{"compound": "Lu-substituted R3m InGaZnO4 (Ga-site fraction 6.25%, dopant density 7.7×10²⁰ cm⁻³)", "system": "Ga and Zn ordered into distinct layers, ordered neutral dopants, lattice fixed at undoped-host r2SCAN values, 3m site", "method": "DFT-r2SCAN", "remark": "not checked against measurements", "mean nearest-neighbor distance of Lu [Å]": 2.095, "shortest nearest-neighbor distance of Lu [Å]": 2.067, "longest nearest-neighbor distance of Lu [Å]": 2.147, "displacement of Lu from the lattice site [Å]": 0.03, "mean nearest-neighbor distance of the replaced atom in the undoped host [Å]": 1.932}